Simulation summary

r²SCAN+D4 gives orthorhombic Cs2UO4 in Cmmm a hole mass (harmonic mean over directions) of 2.464 m_e.

DFT-r2SCAN gives NaLa2TaO6 in P21/c (remark: doubtful) a hole mass (harmonic mean over directions) of 3.182 m_e.

DFT-PBEsol predicts that Al2ZnSnN4 in Pm has a hole mass (harmonic mean over directions) of 0.493 m_e, a shear modulus (Hill average) of 86.31 GPa, a Young's modulus (Hill average) of 221.8 GPa, a Poisson's ratio (Hill average) of 0.285 and a longitudinal speed of sound in a polycrystal of 7.483 km/s.

HLE16 predicts that rhombohedral Bi6TeO12 in R-3 has a hole mass (harmonic mean over directions) of 1.800 m_e.

DFT-PBEsol gives MgZrTe2 in P63/mmc (at 2 GPa) (remark: doubtful: the gap is so narrow that the bands may be inverted) a hole mass (harmonic mean over directions) of 0.695 m_e.

DFT-r2SCAN predicts that orthorhombic Mg2La3AlO8 in Amm2 (remark: doubtful) has a hole mass (harmonic mean over directions) of 2.086 m_e.

MS0 predicts that tetragonal RbNa2AgO2 in I4/mmm (remark: doubtful) has a hole mass (harmonic mean over directions) of 1.992 m_e.

DFT-PBEsol predicts that monoclinic Pb3Zn4Se7 in Cm has a hole mass (harmonic mean over directions) of 0.766 m_e.

TASK gives trigonal SnPbMg2Se2Te2 in P3m1 ((0001)-plane biaxial strain: -1%) a hole mass (harmonic mean over directions) of 0.624 m_e and a median energy of the optical transitions of 4.985 eV.

MN15-L gives monoclinic Ta2O5 in C2/m a hole mass (harmonic mean over directions) of 1.265 m_e.

r²SCAN+rVV10 predicts that epsilon-MoO3 (sheared by +3% between the [100] and [010] axes) (remark: doubtful) has a hole mass (harmonic mean over directions) of 1.700 m_e.

DFT (LDA) gives tetragonal Ag2Bi2O2SSe in P4mm a hole mass (harmonic mean over directions) of 0.378 m_e.

HSE06+D3 gives monoclinic C8H4N2 in P2_1/c (remark: doubtful) a hole mass (harmonic mean over directions) of 2.214 m_e.

DFT-PBEsol predicts that cubic Ba2MgSO6 in Fm-3m (remark: doubtful) has a hole mass (harmonic mean over directions) of 1.567 m_e.

MGGAC gives monoclinic AuAgS4 in P2/c a hole mass (harmonic mean over directions) of 0.594 m_e.

rVV10 gives triclinic C28H12F4N4O2S2 in P-1 (under 1 GPa) (remark: doubtful: the gap is so narrow that the bands may be inverted) a hole mass (harmonic mean over directions) of 1.082 m_e.

rev-vdW-DF2 predicts that Au2TeBr6 in R-3 has a hole mass (harmonic mean over directions) of 1.252 m_e, a shear modulus (Hill average) of 4.84 GPa, a Young's modulus (Hill average) of 13.37 GPa, an elastic constant C11 of 30.36 GPa and an elastic constant C12 of 23.81 GPa.

DFT-r2SCAN gives HP-clinoenstatite MgSiO3 ((100)-plane biaxial strain: +2%) (remark: doubtful) a hole mass (harmonic mean over directions) of 3.000 m_e.

r²SCAN+D3(BJ) gives Cs2InH5 in P4/mmm a hole mass (harmonic mean over directions) of 0.818 m_e.

rev-vdW-DF2 gives monoclinic InSnS3 in C2/m (keeping the InGeS3 lattice) (remark: doubtful) a hole mass (harmonic mean over directions) of 0.599 m_e.

DFT-PBEsol gives trigonal ordered Na0.5Li0.5VS2 in P-3m1 a hole mass (harmonic mean over directions) of 1.064 m_e, a shear modulus (Hill average) of 58.53 GPa, a Young's modulus (Hill average) of 142.9 GPa, an elastic constant C11 of 181.1 GPa and an elastic constant C12 of 49.91 GPa.

DFT-PBEsol gives MgMn2Zn3S2Se4 in Cm (on the lattice of MgZn3Cd2S2Se4) a hole mass (harmonic mean over directions) of 0.303 m_e and a largest spin moment on one atom of 4.263 μB.

DFT-PBEsol gives trigonal ordered Ba0.5Sr0.5Sc2O4 in P-31m (remark: doubtful) a hole mass (harmonic mean over directions) of 2.855 m_e.

SCAN+rVV10 predicts that orthorhombic ordered Si1.5Ge0.5C in Cmc2_1 has a hole mass (harmonic mean over directions) of 0.554 m_e.

r²SCAN+rVV10 predicts that Nb2O5 in P-1 (at 4 GPa) has a hole mass (harmonic mean over directions) of 2.085 m_e.

rVV10 predicts that C4Te6 in P21/c (remark: doubtful) has a hole mass (harmonic mean over directions) of 0.994 m_e.

SCAN gives orthorhombic MgLaScO4 in Aem2 (remark: doubtful) a hole mass (harmonic mean over directions) of 2.161 m_e.

mBJ gives monoclinic Cs2SrSnGeTe4 in Cm a hole mass (harmonic mean over directions) of 0.608 m_e.

TASK gives tetragonal Li2MgSnSe4 in I-4 a hole mass (harmonic mean over directions) of 0.775 m_e.

DFT (LDA) predicts that tetragonal CaTiO3 in I4/mcm (remark: doubtful) has a hole mass (harmonic mean over directions) of 1.940 m_e.

GLLB-SC predicts that trigonal Cd5MgSSe5 in P3m1 has a hole mass (harmonic mean over directions) of 0.378 m_e.

rVV10 predicts that C32H30O8S2 in P-1 (at 0.5 GPa) has a hole mass (harmonic mean over directions) of 5.256 m_e.